First-principles data

According to DFT (PBEsol), a LiGeBiTe3(11-20) slab [P3m1, no. 156] (4.3 Å film) has an electron affinity of 3.55 eV.
According to DFT-LDA, an ordered Rb0.2K0.8F(010) slab [C2/m, no. 12] (7.6 Å film) has an electron affinity of 1.17 eV.
At the HSE06 hybrid DFT level, the (11-20) surface of Pb4SnS5 [R-3m] (8.3 Å film) shows an electron affinity of 3.08 eV.
At the TPSS level, the (001) surface of wolframite InTaO4 [P2/c] (7.8 Å film) shows an electron affinity of 3.70 eV.
In the lab, Sb2Se3 (Pnma) shows an electron affinity of 4.15 eV. According to r2SCAN+D3(BJ), a 2D sheet of antimony selenide [P21/c, no. 14] (1 layer) has an electron affinity of 3.66 eV.
According to r2SCAN meta-GGA, an Ag2AlF5(100) slab [Immm, no. 71] (9.2 Å film) has an electron affinity of 4.38 eV.
At the HSE06 hybrid DFT level, an In2GaAl2As5(100) slab [C2, no. 5] (9.2 Å film) shows an electron affinity of 3.48 eV.
According to DFT-LDA, a film, in (001) orientation, of gallium dibromide (about 10 Å thick) has an electron affinity of 4.07 eV.